- zinc-blende gallium(III) antimonide(311) surface (F-43m, cubic): r²SCAN surface formation energy 0.6 J m-2
- orthorhombic Ca3C3Cl2(010) surface (Cmcm, orthorhombic): r²SCAN surface formation energy 0.6 J m-2
- Li3LaAs2 (P-3m1), (01-12) surface: r²SCAN surface formation energy 0.7 J m-2
- cubic Hf3Cu3N(331) surface (Fd-3m, cubic): r²SCAN surface formation energy 2.1 J m-2
- monoclinic Ti3ON(10-1) surface (C2/m, monoclinic): r²SCAN surface formation energy 1.6 J m-2
- monoclinic Ti4InN(201) surface (C2/m, monoclinic): r²SCAN surface formation energy 1.9 J m-2
- tetragonal LuAg2(103) surface (I4/mmm, tetragonal): r²SCAN surface formation energy 1.4 J m-2
- tetragonal SrZnBi2(114) surface (I4/mmm, tetragonal): r2SCAN+rVV10 surface formation energy 0.7 J m-2
- BaAu2As4 (Fddd), (013) surface: r²SCAN surface formation energy 0.5 J m-2
- tetragonal lead zirconate titanate 50/50(001) surface (I4mm, tetragonal): r²SCAN (remark: may be polar) surface formation energy 1.5 J m-2
- orthorhombic Ca3Zr2O7(110) surface (Cmc21, orthorhombic): r²SCAN surface formation energy 1.2 J m-2
- tetragonal PtCrSbO6(210) surface (P42nm, tetragonal): r²SCAN (remark: may be polar) surface formation energy 1.6 J m-2
- tetragonal La2Pd4GaGe3(102) surface (P-4m2, tetragonal): r²SCAN surface formation energy 1.2 J m-2
- Mn2Al2Ge (C2/m), (101) surface: r²SCAN surface formation energy 1.3 J m-2
- Rh2P (Fm-3m), (110) surface: r²SCAN surface formation energy 1.9 J m-2
- Mg3ZnTe4 (Pmn21), (210) surface: r²SCAN surface formation energy 0.3 J m-2
- titanium tin carbide MAX phase(10-10) surface: r²SCAN surface formation energy 1.6 J m-2
- orthorhombic lead(II) zirconate(031) surface (Amm2, orthorhombic): r²SCAN surface formation energy 1.1 J m-2
- monoclinic LuScTa2O8(100) surface (P2, monoclinic): r²SCAN (remark: perhaps lowered by a distortion) surface formation energy 1.8 J m-2
- La2SbI2 (R-3m), (0001) surface: r2SCAN+rVV10 surface formation energy 0.1 J m-2
- orthorhombic CeIrZn2(113) surface (Cmcm, orthorhombic): r²SCAN surface formation energy 1.4 J m-2
- monoclinic K3GaS3(010) surface (P21/c, monoclinic): r²SCAN surface formation energy 0.3 J m-2
- Ca3EuO4 (R-3m), (01-18) surface: r2SCAN+rVV10 surface formation energy 0.9 J m-2
- tetragonal ZnIn2SnP4(110) surface (I-42m, tetragonal): r²SCAN surface formation energy 0.8 J m-2
- monoclinic Ca8Al8O19(010) surface (Cm, monoclinic): r²SCAN surface formation energy 2.1 J m-2
- Cr5Si3 (I4/mcm), (211) surface: r²SCAN surface formation energy 1.9 J m-2
- tetragonal Be2SnGeP4(121) surface (I-4, tetragonal): r2SCAN+rVV10 surface formation energy 1.3 J m-2
- monoclinic Rb2Zn2O3(001) surface (C2/m, monoclinic): r²SCAN surface formation energy 0.2 J m-2
- In2SiSe (I-42d), (211) surface: r2SCAN+rVV10 surface formation energy 0.7 J m-2
- rhombohedral Y4Sb3Se(01-15) surface (R-3m, rhombohedral): r²SCAN surface formation energy 0.7 J m-2
- MgCd7Al8Sb8Te8 (P1), (321) surface: r²SCAN surface formation energy 0.4 J m-2
- monoclinic LaNd3Ga4O12(121) surface (Pm, monoclinic): r²SCAN surface formation energy 1.3 J m-2